{"compound": "bare ruthenium(0001)", "system": "reaction RuO4 → RuO3* + O* at a full inhibitor layer of butyltrihydroxysilane (bound by Si(nBu)(OH)3 → SiC4H11O3* + ½ H2; 5.1 per nm²), 1.57 nm² supercell", "method": "optB88-vdW//r2SCAN+rVV10", "remark": "not checked against measurements; other bonds change too", "reaction energy (from the separated reactants to the adsorbed products) [eV]": -3.55}
{"compound": "amorphous HfO2 with 6.7×10¹⁴ OH/cm²", "system": "reaction C5H7O2* + H2O → Hacac + OH* at a full inhibitor layer of acetylacetone (enol) (bound by Hacac + OH* → C5H7O2* + H2O; 3.3 per nm²), 1.19 nm² supercell", "method": "r2SCAN+rVV10", "remark": "this method missed its lab check on layers' densities and losses; a lower path may exist; one patch of a glass that a learned potential made; the saddle may be that of another motion", "activation barrier (from the adsorbed state) [eV]": 2.06, "transition-state energy (relative to the separated reactants) [eV]": 1.14}